DFT results

Ta₂Ti₄Ge₃C₄ (P-6m2) was studied in r2SCAN, where its D_calc equals 7.99 g/cm³, its decomposition energy ΔEd (compound minus competing phases) equals -4 meV per atom, its cohesive energy per atom equals 6.69 eV atom⁻¹ and its DOS at EF equals 0.29 per eV per atom. Bi₂SrSe₄ (Imma) was studied in r2SCAN+rVV10, where its G equals 24 GPa and its E-modulus equals 61 GPa. Within r2SCAN, the (111) surface of Ta3Co4Be7B (Fm-3m) (no spin) is found to have a surface energy per unit area of 3.07 J/m². LaBi5S8 (Pm) was studied in r2SCAN+rVV10, where its volume per atom equals 26.7 A^3/atom. Ti₂In₂O₇ (Fd-3m) was studied in PBEsol, where its D_calc equals 5.93 g/cm³ and its decomposition energy ΔEd (compound minus competing phases) equals 122 meV per atom. Within HSE06, PbTeO₄ (lead tellurate) (C2/c) is found to have a theoretical energy gap of 3.21 eV. Within r2SCAN, Ti₃H₅O (P-3m1) is found to have a G of 39 GPa and an E-modulus of 101 GPa. Within r2SCAN+rVV10, Ba₃PS (P3m1) is found to have a volume per atom of 41.9 A^3/atom. Hg3GaF6 (R-3m) was studied in DD-RSH-CAM with spin-orbit coupling, where its theoretical DD-RSH-CAM minimum direct gap minus fundamental gap equals 0.02 eV. In₄SbAs₃ (Pmn2₁) was studied in r2SCAN+rVV10, where its theoretical energy gap equals 0.10 eV. Within HSE06, Cu₂NaKSe₂ (P-3m1) is found to have a volume per atom of 22.3 A^3/atom. Ba2Sc2GeO3 (P4/nmm) was studied in r2SCAN, where its D_calc equals 5.03 g/cm³, its cohesive energy per atom equals 5.57 eV atom⁻¹ and its DOS at EF equals 0.151 per eV per atom.